Simulation summary

According to r2SCAN, the (001) surface of Fe4PdNi7 in P-1, no. 2 (film thickness 6.1 Å) has a γ_surf of 2.3 J/m^2. According to vdW-DF2, Mo3Se2S2Te2 in Cm, no. 8 has a volume of 24 Å³/atom. At the r2SCAN level, the (100) surface of CaCu2Al2 in I4/mmm, no. 139 (film thickness 6.2 Å) shows a mean NN distance of 2.543 angstrom, a film thickness measured between the outermost atomic centers of 4.242 angstrom and a shortest nearest-neighbor distance of 2.327 angstrom. According to r2SCAN+D3(BJ)-ATM, In2Ga3N3As2 in Cm, no. 8 has an average DOS within approximately ±0.2 eV of the Fermi level of 0.059 states/eV per atom. According to LDA, MgSc2Co in P4/mmm has an average DOS within approximately ±0.2 eV of the Fermi level of 0.850 states/eV per atom, a spin polarization near the Fermi level of -3.06 % and a max. atomic spin moment ms of 0.284 μ_B. At the r2SCAN level, the (100) surface of YSc4N5 in I4/m, no. 87 (film thickness 14.4 Å) shows a conduction band minimum below the vacuum level of 3.0 eV. At the mBEEF level, N_i^{×} in Zr5TiN6 in P-3m1, no. 164 (36-atom cell, chemical potentials of the pure elements) (remark: doubtful: it includes the strain energy of another functional's geometry) shows an E_f of 2.8 eV. According to vdW-DF-cx, Sc2O in I41/amd, no. 141 has a calculated electronic band gap of 0.0 eV. According to MACE-MPA-0 (machine-learned potential), Hf_Nb^{×} in HfTaNb in P3m1, no. 156 (27-atom cell, chemical potentials of the pure elements) has an E_f of 0.2 eV. At the HSEsol level, Ta_Ti in TiPtNiZn in I-4m2, no. 119 (1 in every 8 substituted) shows an average DOS within approximately ±0.4 eV of the Fermi level of 0.521 states/eV per atom. At the MACE-MPA-0 (machine-learned potential) level, Zr4Ta2Si3C2 in C2, no. 5 shows a volume of 17 Å³/atom. At the TASK level, a nanosheet of In2TeS (remark: doubtful) shows a conduction band minimum below the vacuum level of 4.1 eV. At the MACE-MPA-0 (machine-learned potential) level, the (110) surface of HgGeSb2 in I-42d, no. 122 (film thickness 6.7 Å) shows a γ_surf of 0.3 J/m^2. At the v2-sregTM level, the (110) surface of Sc4ZrRu5 in P4/mmm, no. 123 (film thickness 6.8 Å) shows a work function Φ of 4.4 eV. At the r2SCAN level, Lu6In2S7O5 in P1 shows an avg. distance from S to its 4 NNs of 2.687 angstrom. At the HSE06 level, the (11-20) surface of LaIrNi2 in R3m, no. 160 (film thickness 8.4 Å) shows a work function Φ of 3.4 eV. According to r2SCAN, the (11-20) surface of ScVB4 in P6/mmm, no. 191 (film thickness 6.0 Å) has a mean NN distance of 1.944 angstrom, a film thickness measured between the outermost atomic centers of 4.920 angstrom and a shortest nearest-neighbor distance of 1.700 angstrom. At the r2SCAN level, a (001) film of CrAl12 (about 8 Å thick, with Zn for the outermost Al) (remark: doubtful) shows a spin polarization near the Fermi level of 6.55 %. At the HSE06 level, MoPtPdNi in P4mm, no. 99 shows an average DOS within approximately ±0.4 eV of the Fermi level of 0.519 states/eV per atom. According to AM05, Cu3Ge (tricopper germanide) in P63/mmc, no. 194 has an average DOS within approximately ±0.4 eV of the Fermi level of 0.266 states/eV per atom. At the HISS level, the (110) surface of CaLa4Te5 in I4/mmm, no. 139 (film thickness 12.7 Å) shows a work function Φ of 2.8 eV. At the r2SCAN level, the (0001) surface of MoRu2 in P63/mmc (13.0 Å film) shows an average DOS within approximately ±0.2 eV of the Fermi level of 0.952 states/eV per atom. At the HSEsol level, the (100) surface of ScMnRuSi2 in I-4m2, no. 119 (film thickness 7.7 Å) shows a total magnetic moment per atom of 0.7 Bohr magnetons per atom. At the MEAM (force field) level, V10Co in C2/m, no. 12 shows an isotropic shear modulus μ (Hill approximation) of 53.12 GPa, an aggregate Young's modulus Y (VRH) of 143.4 GPa, a ν (Hill average) of 0.349, a longitudinal acoustic velocity (polycrystalline average) of 5.996 km s⁻¹, a polycrystalline transverse sound velocity of 2.885 km s⁻¹ and a θD from elastic constants of 406.1 K.